Simulation summary

crystal, symmetry, system, method, remark, result, lab value
wolframite-type magnesium molybdate, P2/c, -, MACE-MPA-0+D3(BJ) (machine-learned potential), -, polycrystalline shear modulus in the Voigt-Reuss-Hill approximation 60.78 GPa; aggregate Young's modulus Y (VRH) 158.4 GPa; ν (Hill average) 0.303, -
HfZrTiNi4As4, Pm, -, r2SCAN+SOC, "doubtful: the average over energy may be far from the value at the Fermi level itself, and can even change the other way", mean density of states in a window of roughly ±0.4 eV centred on E_F 0.372 states/eV per atom, -
ScTi2Ir9, P4/mmm, "Ag_{Ir} center (site 1 of 4), doped with 5.56% silver", BLYP, -, mean density of states in a window of roughly ±0.4 eV centred on E_F 0.823 states/eV per atom, -
Si3GeC6, Cm, -, MACE-MPA-0 (machine-learned potential), -, ΔE_f 0.33 eV/atom, -
Y3NpH8, Pm-3m, -, r2SCAN+SOC, not the ground state; doubtful: it includes the strain energy of another functional's geometry, mixing energy relative to NpH2 and YH2 in the Fm-3m structure -2.086 meV per atom, -
tetragonal diiron boride, I4/mcm, -, optB86b-vdW, doubtful: it includes the strain energy of another functional's geometry, ΔE_f -0.33 eV/atom, formation enthalpy -71.2 kJ/mol (tetragonal)
La3RhAg2In3, P31m, "Zn_{In} center, on 1 of 9 sublattice sites", WC, doubtful: it includes the strain energy of another functional's geometry, energy of substitution 0.63 eV, -
TaNb6C3N4, Cm, -, rMS-RPBEl, -, mean density of states in a window of roughly ±0.4 eV centred on E_F 0.468 states/eV per atom, -
SrAl2P2, P63/mmc, "neutral V_{P} center, 40-atom host supercell", DFT (LDA), doubtful, net spin magnetisation per cell 0.481 Bohr magnetons; highest spin moment of any atom 0.018 Bohr magnetons, -
Ga2S2Se, I41md, -, DFT-PBEsol, -, mean atomic volume 24.7 Å³ per atom, -
Zr5Ge4, P63/mcm, "neutral H_{i} center, 36-atom host supercell", r2SCAN+D3(BJ)-ATM, -, mean density of states in a window of roughly ±0.4 eV centred on E_F 0.423 states/eV per atom, -
Pd4Ni2Ge2Si, Amm2, "neutral V_{Si} center, 36-atom host supercell", DFT-HSE06, -, mean density of states in a window of roughly ±0.4 eV centred on E_F 0.270 states/eV per atom, -